crystal	space group	case	functional	remark	result
added Co atom in a-HfSiO4	-	q = +3, E_F = E_g/2 above the VBM, average of the lowest-energy sites of all cells	DD-PBE0 on r²SCAN geometries	not checked against measurements; a learned potential made the glass	solution energy (against a free Co atom) -1.50 eV
Pd	Fm-3m	interstitial N atom, lowest-energy site, N referenced to NH3 with H2 as by-product	PBEsol on rescaled r²SCAN geometries	the same calculation in r2SCAN missed its lab check on heats of solution; run without spin, though r2SCAN would give the crystal moments	solution energy (without zero-point energy) 2.33 eV; solution energy (with zero-point energy from r2SCAN) 1.90 eV
zirconium nitride ZrN	Fm-3m	Ni incorporated on the N sublattice, chemical potentials bounded by the elemental phases or spontaneous vacancy formation, competing compounds not considered	RPBE on r²SCAN geometries	not checked against measurements	solution energy (Zr-rich, Ni from bulk Ni) 1.49 eV; solution energy (N-rich, Ni from bulk Ni) 3.46 eV
added Mo atom in a-Zr2Al2O7	-	charge state q = 0, lowest-energy site per supercell, averaged over supercells	r²SCAN+rVV10 on r²SCAN geometries	not checked against measurements; a learned potential made the glass	solution energy (against bulk Mo) 3.48 eV; solution energy (against a free Mo atom) -2.51 eV
amorphous SiO2 of ordinary density, built by bond switching	-	one Ar atom, at one cell's lowest site, centred 3.25 Å from the nearest atom of the undisturbed glass, closest contact Ar to O 3.27 Å	r²SCAN on r²SCAN+rVV10 geometries	not checked against measurements; the glass is a bond-switching model	solution energy (from the free gas, negative if bound) -0.08 eV
titanium aluminum nitride TiAlN2	I41/amd	O trapped at a vacancy of Al, O next to 2 Al and 3 Ti and 1 N, host N displaced off the lattice sites, including the vacancy's formation, O taken from O2 gas, removed Al referred to the pure element	RPBE on rescaled r²SCAN geometries	not checked against measurements; a site further from the vacancy may bind it more	solution energy (without zero-point energy) 1.79 eV; solution energy (with zero-point energy from r2SCAN) 1.84 eV
hydrogenated amorphous SiCN with 21 atomic percent hydrogen (simulated as Si46N32C26H28)	-	one CO2 molecule, most stable location in one simulation box, center-to-nearest-atom distance in undisturbed glass: 2.44 Å, shortest contact: C···H 2.52 Å	PBE0-D3(BJ) on r²SCAN+rVV10 geometries	not checked against measurements; the glass is a bond-switching model; for the intact gas, which may also react with the glass	solution energy (from the free gas, negative if bound) -0.41 eV
intermetallic TiAl3	I4/mmm	F trapped at a vacancy of Al, lowest-energy Al site, F coordinated by 2 Ti and 2 Al, vacancy formation energy included, F referenced to F2 gas and Al to the pure element	r2SCAN	not checked against measurements	solution energy (without zero-point energy) -0.68 eV; solution energy (with zero-point energy) -0.67 eV
iridium silicide IrSi	Pnma	C trapped at a vacancy of Si, relative to the defect-free crystal, C adjacent to 4 Ir, CH4 as C source and H2 as by-product, pure Si as reservoir for the removed Si	PBEsol on rescaled r²SCAN geometries	not checked against measurements	solution energy (without zero-point energy) 5.47 eV; solution energy (with zero-point energy from r2SCAN) 4.91 eV
borosilicate glass (4 B : 15 Si) with a single Ru interstitial	-	charge state q = 0, lowest-energy site per supercell, averaged over supercells	DD-PBE0 on r²SCAN geometries	not checked against measurements; the glass is a bond-switching model	solution energy (against a free Ru atom) -0.09 eV
methylated silica glass (SiCOH) with three Si atoms per methyl group (simulation cell Si30C10O55H30)	-	one He atom, most stable location in one simulation box, center-to-nearest-atom distance in undisturbed glass: 2.98 Å, shortest contact: He···O 2.99 Å	r²SCAN on r²SCAN+rVV10 geometries	not checked against measurements; the glass is a bond-switching model	solution energy (from the free gas, negative if bound) 0.00 eV
titanium nitride TiN	Fm-3m	Ag incorporated on the N sublattice	RPBE on r²SCAN geometries	not checked against measurements	solution energy (against bulk Ag and N2) 7.87 eV
CoSi2	Fm-3m	Ru on Co's site	r2SCAN	not checked against measurements	solution energy (against bulk Ru and bulk Co) 0.68 eV
TaC	Fm-3m	Al on Ta's site	r2SCAN	not checked against measurements	solution energy (against bulk Al and bulk Ta) 1.54 eV
added Ga atom in a-SiO2	-	q = +3, E_F = E_g/2 above the VBM, average of the lowest-energy sites of all cells	PBEsol on r²SCAN geometries	not checked against measurements; a learned potential made the glass	solution energy (against bulk Ga) 6.32 eV; solution energy (against a free Ga atom) 3.25 eV
Si40O40N18C10H14 model of amorphous SiOCN with 11 at.% hydrogen	-	one CH4 molecule, at the minimum-energy site of one simulation cell, centre 2.6 Å from the closest atom of the guest-free glass, closest contact H···H = 2.35 Å	r²SCAN+rVV10	not checked against measurements; the glass is a bond-switching model	solution energy (from the free gas, negative if bound) -0.37 eV; zero-point correction to the solution energy 0.04 eV